[r²SCAN] TaAl3 (No. 139), D022 structure, under a constant hydrostatic tension of 2 GPa, in tension along [100], other stresses relaxed, stress and strain counted from the hydrostatic state: distance between the Ta-Al neighbours that the load stretches most (at 0% tensile strain) = 2.875 Å, distance between the Ta-Al neighbours that the load stretches most (at 1% tensile strain) = 2.886 Å, distance between the Ta-Al neighbours that the load stretches most (at 2.5% tensile strain) = 2.905 Å, distance between the Ta-Al neighbours that the load stretches most (at 5% tensile strain) = 2.938 Å, distance between the Ta-Al neighbours that the load stretches most (at 7.5% tensile strain) = 2.973 Å, distance between the Ta-Al neighbours that the load stretches most (at 10% tensile strain) = 3.010 Å